Within PBEsol, Rh on the Mg site (RhMg) in B1 magnesium monoxide (defect charge of +1) is found to have an onsite force constant Φii of the rhodium atom along any direction of 31.6 eV/Å². Rh on Ge's site in diamond-cubic Ge in Fd-3m (charge -1) was studied in PBEsol (remark: rough, as its electronic state depends on the k-points; the host's gap nearly or wholly closes in this functional; the force constants are rough; sensitive to a small gap between the defect's levels), where its on-site spring constant k_min of rhodium in the most compliant direction equals 13.1 eV/Å², its on-site IFC of Rh (intermediate axis) equals 13.3 eV/Å² and its largest eigenvalue of the on-site force-constant matrix of Rh equals 19.0 eV/Å².